## tetragonal IrNb3Ru2 in P4/mmm
PBEsol results
remark: without LO-TO splitting
highest-frequency Γ mode without LO–TO splitting: 228 1/cm

## tetragonal FeIrLaSi2 in I-4m2
TM results
atomic volume: 16.6 A^3/atom

## monoclinic KNa2O3PS in Cm, -1.5% isotropic strain within the (001) plane
PBEsol results
remark: without LO-TO splitting
highest-frequency Γ mode without LO–TO splitting: 1031 1/cm

## monoclinic Ge2MnTe4 in C2/m
HSE06 results
density of states N(E) averaged over approximately E_F ± 0.4 eV: 0.303 states/eV per atom
spin polarization ratio near the Fermi energy: 5.02 %
largest local spin magnetic moment μ_spin: 4.428 μB

## trigonal CN2O2Y2 in P-3m1, +1.5% isotropic strain within the (0001) plane
PBEsol results
frequency of the lowest Γ-point optical mode (negative values denote imaginary frequencies): 121.1 1/cm
κ_l,avg (300 K): 7.354 W/m-K
κ_ph(300 K) perpendicular to the c axis: 8.363 W/m-K
c-axis lattice thermal conductivity at 300 K: 5.335 W/m-K
isotopically pure lattice thermal conductivity κ_pure at 300 K, averaged over x, y and z: 7.356 W/m-K

## monoclinic As5B2GaIn2 in Cm
r²SCAN results
ρ_calc: 5.578 g/cm^3
average nearest-neighbor distance ⟨d_NN⟩: 2.273 Å
a-axis length: 12.74 Å
b-axis lattice constant: 3.835 Å
cell length c: 9.587 Å
β angle of the conventional unit cell: 117.9 deg

## orthorhombic AlGa5N6 in Cmmm
r²SCAN results
ΔE_f: -0.38 eV per atom

## monoclinic AgAuS2 in C2/m, -1% axial strain in the [100] direction
r2SCAN+D3(BJ) results
remark: without LO-TO splitting
highest-frequency Γ mode without LO–TO splitting: 326 1/cm

## ZnIn2SiP4 in I-42m
r2SCAN+SOC results
calculated band gap: 1.85 eV

## In3Al2AsSb4 in R3m, -1% biaxial strain in the (0001) plane
PBEsol results
atomic volume: 30.6 A^3/atom

## orthorhombic OsSb4 in C2221
r²SCAN results
CBM effective mass: 0.56 m0

## rhombohedral BiO6SbZn2 in R-3
r²SCAN results
atomic volume: 13.1 A^3/atom